crystal & space group & system & method & remark & electron work function [eV] \\
\hline
CoNi & Pnma & (001) surface, 9.9 Å film & r2SCAN+rVV10 & - & 4.55 \\
AgAl (100) surface & P4/nmm, no. 129 & t$_{film}$ = 8.6 Å & hybrid DFT (HSE06) & - & 3.93 \\
Pt2Cu & Cmcm & (100) surface, 5.6 Å film & hybrid DFT (HSE06) & - & 5.29 \\
VIr$_{8}$Ni$_{2}$ (100) surface & C2/m, no. 12 & t$_{film}$ = 6.5 Å & DFT (r2SCAN) & - & 4.78 \\
Rh$_{5}$Sn (010) surface & C2/m, no. 12 & t$_{film}$ = 3.9 Å & DFT-PBEsol & - & 5.05 \\
PtSe$_{2}$Br$_{2}$ & - & neutral vacancy on the bromine sublattice ($\mathrm{V_{Br}}$) in a sheet, 20 atoms/cell & DFT-PBEsol & doubtful & 5.91 \\
MgNi6Ge6 & P6/mmm & (10-11) surface, 3.8 Å film & DFT (LDA) & - & 4.55 \\
LaZnAsN (11$\bar{2}$0) surface & R3m, no. 160 & t$_{film}$ = 4.0 Å & mBEEF & - & 4.11 \\
PdAu$_{3}$In$_{2}$ (100) surface & C2/m, no. 12 & t$_{film}$ = 12.0 Å & DFT (r2SCAN) & - & 4.44 \\
FeIr$_{5}$ (010) surface & Cm, no. 8 & t$_{film}$ = 5.4 Å & DFT-PBEsol & - & 4.96 \\
TaPt$_{4}$ (101) surface & I4/m, no. 87 & t$_{film}$ = 13.3 Å & HISS & - & 5.01 \\
BaRhIrSn$_{2}$ (100) surface & I$\bar{4}$m2, no. 119 & t$_{film}$ = 4.4 Å & DFT (LDA) & - & 3.98 \\